r²SCAN predicts that Pb7CuTi8O24 [P4mm] has a formation energy of -2.50 eV/atom.

r²SCAN gives Zr2CdN [P6_3/mmc] a formation energy of -1.07 eV/atom.

HSE06+D3 gives In(TeO3)F [P2_1/c] a formation energy of -1.58 eV/atom.

r2SCANh predicts that LuMg24Al15N32 [P1] has a formation energy of -1.13 eV/atom.

r²SCAN predicts that La4ZrN4 [P-3m1] has a formation energy of -1.42 eV/atom.

r2SCAN+rVV10 gives Ag3Cd [I4/mmm] a formation energy of -0.06 eV/atom.

r2SCAN+U predicts that lithium magnesium germanate [Pmn2_1] (without spin polarization) has a formation energy of -2.43 eV/atom.

r2SCAN+rVV10 predicts that YTaGe [P4/nmm] has a formation energy of -0.71 eV/atom.

r²SCAN predicts that CaHo2ZrN4 [Fmm2] has a formation energy of -1.86 eV/atom.

r²SCAN gives Hf5Rh3 [P4/mmm] a formation energy of -0.71 eV/atom.

r²SCAN gives HfZr7V16O56 [R-3] a formation energy of -2.90 eV/atom.

r²SCAN predicts that NaMoN2 [Pbca] has a formation energy of -0.47 eV/atom.

r2SCAN+U predicts that Fe3Si2O8 [P2_1/c] has a formation energy of -2.28 eV/atom.

r²SCAN gives Sc2Mg2Zr [I4/mmm] a formation energy of 0.02 eV/atom.

r²SCAN gives Th2AuGa3 [P-6m2] a formation energy of -0.70 eV/atom.

r²SCAN predicts that NaMg30AlO32 [P4/mmm] has a formation energy of -2.95 eV/atom.

HSE06 gives ErAgTe2 [P-42_1m] a formation energy of -1.10 eV/atom.

r²SCAN gives x-Ca2SiO4 [P21/c] a formation energy of -3.31 eV/atom. Experiment gives Ca2SiO4 (β, P21/c) a formation enthalpy of -551.1 kcal/mol, or -3.414 eV/atom (298 K).

r²SCAN gives CeCu4Al2 [Pnma] a formation energy of -0.33 eV/atom.

r²SCAN predicts that BaScCl5 [C2/c] has a formation energy of -2.58 eV/atom.

r2SCAN+rVV10 gives Lu2SI2 [R-3m] a formation energy of -1.69 eV/atom.

r2SCAN+rVV10 predicts that NiCu2 [P-3m1] has a formation energy of 0.02 eV/atom.

r²SCAN gives CoRu3In [Cm] a formation energy of 0.25 eV/atom.

r²SCAN predicts that Y3Fe2Si3 [Cmcm] has a formation energy of -0.64 eV/atom.